First-principles data

compound  system  method  remark  result
clean AlSb(110)  neutral As atom on Sb's site, 1.61 nm² cell  r2SCAN+rVV10  -  average arsenic–host bond length in the first atomic layer of the surface 2.45 angstrom; mean As–host bond distance with As in the 2nd atomic layer 2.50 angstrom; average arsenic–host bond length (arsenic in the third atomic layer) 2.52 angstrom; ⟨d(As–host)⟩, layer 4 2.50 angstrom; mean As-host bond distance (As in the 6th atomic layer) 2.50 angstrom
bare diamond(001) surface, 2×1 reconstructed  neutral As atom on C's site, 1.01 nm² surface cell  r2SCAN+rVV10  a carrier lies partly on the slab's underside; its electronic state is in doubt; the reference's carrier lies at the surface, so it depends on that one's depth  mean As–host bond distance with As in the 2nd atomic layer 1.84 angstrom; mean As–host bond length at a layer-4 site under a dimer row 1.75 angstrom; mean As–host bond length in the ninth atomic layer 1.76 angstrom